According to r²SCAN+rVV10, PdNa2C2 (No. 164) has a crystallographic density D_x of 3.33 g cm⁻³, an energy relative to the most stable decomposition products of 43 meV atom⁻¹ and a cohesion energy of 4.42 eV/atom.

At the DFT-r2SCAN level, Mn2ZnSe4 (No. 227) shows a crystallographic density D_x of 5.39 g cm⁻³, an energy relative to the most stable decomposition products of 33 meV atom⁻¹, a cohesion energy of 3.35 eV/atom and a total DOS at the Fermi energy of 0.39 per eV per atom.

According to r²SCAN+rVV10, BiO2 (C2/c) has a crystallographic density D_x of 9.54 g cm⁻³, an energy relative to the most stable decomposition products of -13 meV atom⁻¹ and a cohesion energy of 3.92 eV/atom.

According to DFT-r2SCAN, Ru6Ca4O19 (No. 197) (NSP calculation) has a crystallographic density D_x of 4.88 g cm⁻³, a cohesion energy of 5.12 eV/atom and a total DOS at the Fermi energy of 0.696 per eV per atom.

According to DFT-r2SCAN, Cu3Tm2CsSe5 (No. 63) has a crystallographic density D_x of 6.87 g cm⁻³ and an energy relative to the most stable decomposition products of 8 meV atom⁻¹.

According to DFT-r2SCAN, Ga2Zr4S (No. 12) has a crystallographic density D_x of 6.52 g cm⁻³, an energy relative to the most stable decomposition products of 30 meV atom⁻¹, a cohesion energy of 5.43 eV/atom and a total DOS at the Fermi energy of 0.69 per eV per atom.

At the r²SCAN+rVV10 level, Hg3Te2S (No. 44) shows a crystallographic density D_x of 7.83 g cm⁻³, an energy relative to the most stable decomposition products of 29 meV atom⁻¹, a cohesion energy of 1.88 eV/atom and a total DOS at the Fermi energy of 0.01 per eV per atom.

At the DFT-r2SCAN level, InMgNa2 (No. 216) shows a crystallographic density D_x of 3.05 g cm⁻³, an energy relative to the most stable decomposition products of 10 meV atom⁻¹, a cohesion energy of 1.69 eV/atom and a total DOS at the Fermi energy of 0.40 per eV per atom.